Simulation summary

Compound; Space group; Theory; Bulk modulus [GPa]
LaPdGa2Si; Imm2; r2SCAN; 102
C-type Lu2Si2O7; -; r2SCAN; 160
Ca4AgGa; P4/mmm; r2SCAN; 28
Ba7H12Br2; P-6; r2SCAN; 32
BaNi3As3; Pm-3n; r2SCAN; 92
Nb2Co3Ga; P63/mmc; r2SCAN; 188
Ag2SnTeSe2; Cmc21; r²SCAN+rVV10; 47
CuIn2AsS2; I-4m2; r2SCAN; 66